Computed values

Crystal  Space group  Method  Modulus of rigidity [GPa]  Young's modulus (Y) [GPa]
Cu2Ga4Bi  #139  GGA-PBEsol  16  44
ZrO(SeO3)  P21/m  r2SCAN+D4  45  118
Ti3Mo4C7  #166  r²SCAN  210  517
FeBe4Al  #216  GGA-PBEsol  139  322
PtAg3  #221  r²SCAN  37  102
FeV3O8  #1  r2SCAN+U  81  207
Ca2NiTiO5  #11  r2SCAN+rVV10  65  172
NaPd3B2  #191  r²SCAN  62  165
CdIn3SnP5  #20  r2SCAN+rVV10  33  85
ScZr3C4  #221  r²SCAN  146  358
Ca5SnBr4  #87  r²SCAN  11  29
Ni7O8  Fm-3m  r2SCAN+U  99  252
HgAl2GeAs4  I-42m  r2SCAN+rVV10  38  97
Ba8AgP5  #82  r2SCAN+rVV10  19  49
Ti3BeB5  #63  r²SCAN  241  539
NiCo2(AsO4)2  #14  r2SCAN+U  46  119
AlBO3  #15  r²SCAN  191  461
SrWO4  P21/c  r2SCAN+U  44  114
NdCrOSeS  #12  r²SCAN  59  150
Gd2Te2O7  Fd-3m  r²SCAN  72  186
Nd3Ni2TaO9  P21/c  r2SCAN+U  75.6  197
Sr3LaO4  #221  GGA-PBEsol  62  156
CrTiO2N  #9  GGA-PBEsol  104  272
ZnCoRhO4  #74  r²SCAN  77  205
CaNb2O4  Pbcm  r²SCAN  88  224
ZnGaON  #156  r²SCAN  77  201
InNb2O6  #136  r²SCAN  90  238
CaSn2S2  #164  r2SCAN+rVV10  21  56
Th2CO2  #164  r²SCAN  84  216
MgZnSe4  P21/c  r2SCAN+rVV10  35  89
Mn3FeNi6  #8  r²SCAN  89.4  228
Pb3Hf2S7  #62  r2SCAN+rVV10  20  55